Calculated properties

Compound & Symmetry & Functional & Result \\
\hline
Al4PAs3 & P-4m2 & LDA & elastic stiffness coefficient c$_{33}$ 116.9 GPa; elastic stiffness coefficient c$_{44}$ 56.10 GPa; Poisson's ratio (Voigt–Reuss–Hill average) 0.268; empirical-model Hv 6.512 GPa; isotropic aggregate V$_P$ 6.251 km s⁻¹; polycrystalline shear wave velocity 3.517 km s⁻¹ \\
Cu2In2SnSb & P-4m2 & PBEsol & elastic stiffness coefficient c$_{33}$ 108.3 GPa; elastic stiffness coefficient c$_{44}$ 11.35 GPa; direction-averaged Drude plasma frequency 6.567 eV; Drude plasma frequency for light polarized in the basal plane 6.484 eV; Drude plasma energy ħω_p along the c axis 6.731 eV; product of resistivity and electron mean free path, averaged over directions 12.50 10⁻¹⁶ Ω m² \\